monoclinic AuRhTe₄ (space group P2/m, No. 10) was studied in r²SCAN+rVV10, where its cell volume per atom equals 26 Å³ per atom.